Q: What does DD-PBE0 on HSE06 geometries give for interstitial H in zircon (ZrSiO₄) (charge 0, spin 1/2, about C1 symmetry, nucleus: Zr with 8 O at 2.16 to 2.34 Å and 1 H at 2.53 Å, with the most spin) (remark: hardly checked against measurements for such a metal; this charge is never the stable one; the orbital term is left out, and may be large; the isotropic part lacks core polarization)?
A: The axial ⁹¹Zr hyperfine coupling b (A∥ = a + 2b) is 27.0 MHz.

Task: estimate the HSE06 + transition-state theory with r2SCAN prefactors result for oxygen vacancy in amorphous indium–magnesium oxide (In:Mg atomic ratio 5:1) (avg. over sites) (remark: a learned potential made the glass; not checked against measurements).
Answer: log10 of the lowest-barrier hop's rate per second (charge +2, the vacancy moves, at 100 °C) 4.7, log10 of the lowest-barrier hop's rate per second (charge +2, the vacancy moves, at 250 °C) 7.1 and log10 of the lowest-barrier hop's rate per second (charge +2, the vacancy moves, at 400 °C) 8.4

Task: estimate the LAK on r2SCAN geometries result for a Ga atom (bonded to 5 O; 2.99 Å from the defect) at an O vacancy holding one H (charge -1; as H on metal; the missing O was bonded to 3 Ga and 1 Zn; nearest metals Ga at 1.5 Å, Ga at 1.8 Å, Zn at 2.2 Å, Ga at 2.4 Å and Zn at 3.4 Å) in non-crystalline In–Ga–Zn oxide with [In]:[Ga]:[Zn] = 1:4:1 (remark: such values missed their lab check; a learned potential made the glass; it may ionize in a larger cell; metals trap two of the electrons, and in HSE06 such forms are almost never as stable as charge +1).
Answer: quadrupole coupling C_Q of ⁷¹Ga 14.0 MHz

Q: What does r2SCAN on r2SCAN+rVV10 geometries give for an O atom (in OH; bonded to H, and to Si of the surface; donating an H bond to O; one of 2 alike) of reacted H2O2 (split into 2 × OH (on Si)) on Si(110), with one H on each top Si atom (coverage 0.80 per nm²) (remark: other products may be lower)?
A: The Bader charge of O (ground state) is -1.48 e, the Bader charge of O (with the core hole, counting its charge) is -1.06 e, the adsorbate's gain of Bader electrons with the core hole (which overstates the charge transfer) is 0.26 and the range of the initial-state O 1s shifts over the like atoms (highest less lowest) is 0.20 eV.

Task: estimate the HISS result for a Ge dangling bond (backed by two Ge and one O) with added OH near the interface of Al2O3 on Ge(001) (0.2 Å into the Ge from interface 2, the lower (001) face of Ge against Al2O3) (remark: one site in one model; the site was built around H, so may be tight; a lower structure may be missing; the passivant also bonds to other atoms; not checked against measurements).
Answer: passivation reaction energy (negative if exothermic) exchanging atoms with O2 molecules and H2 molecules (Fermi level at mid-gap of Ge) -3.24 eV and passivation reaction energy (negative if exothermic) from H2O, releasing 1/2 H2 (Fermi level at mid-gap of Ge) -0.48 eV

Task: estimate the optB88-vdW//rev-vdW-DF2 result for Ir(CH2CHCHCH2)Cp adsorbed on Ir(211) precovered with 1.6 (Cp) per nm² (slab cell with a surface area of 1.82 nm²) (remark: the same calculation in rev-vdW-DF2 missed its lab check on clean surfaces).
Answer: formation energy (against Ir(CH2CHCHCH2)Cp(g)) -3.85 eV and change in adsorption energy from the clean surface (positive if weaker) 0.44 eV

Task: estimate the LC-ωPBE-D3(BJ)/SMD//B3LYP-D4 result for the aqueous cleavage of the Si-O bond of SiF3-OSi(OH)3 (a cluster model of SiO2) by water (no further explicit waters, etchant at 1 mol/L, associative path) (remark: this method missed its lab check).
Answer: Gibbs energy of the product complex relative to the separated reactants (25 °C) 23.6 kJ/mol

Q: What does r2SCAN ΔSCF on r2SCAN+rVV10 geometries give for an F atom (in C4F4; bonded to C; F-C 1.30 Å) of reacted hexafluorobutadiene (split into C4F4 (on Hf and O) and 2 × F (on Hf)) on clean (001) face of HfO₂ in the monoclinic phase (areal coverage of 0.95 per square nanometer) (remark: its lab check passed, but had no case like this; the surface is metastable, as it has a lower form; other products may be lower)?
A: The core-level F 1s binding energy (from the vacuum level of the adsorbate-free surface, calibrated to one measured line) is 694.01 eV.